| compound | theory | density of states within about 0.2 eV of the Fermi level [states/eV per atom] | mean Fermi velocity [10⁵ m/s] | energy relative to the bcc structure [meV/atom] |
|---|---|---|---|---|
| face-centered cubic K | PBE | 0.654 | 8.961 | 23.32 |